PBEsol ΔSCF on r²SCAN+rVV10 geometries gives a surface Ir atom (bonded to 9 Ir, and to Br of the adsorbate; 0.1 Å above the adsorbate-free surface's top heavy atom; one of 5 alike) beside reacted SiBr4 (split into Br2Si (on Ir) and 2 × Br (on Ir)) on bare (111)-oriented iridium surface (coverage = 0.98/nm2) (remark: its lab check passed, but had no case like this; other products may be lower) an Ir 4f7/2 core-electron binding energy (CEBE) from EF on a scale anchored to one measured line of 60.50 eV and an iridium 4f7/2 core-electron binding energy shift (ΔCEBE) from the same level in the substrate of -0.31 eV.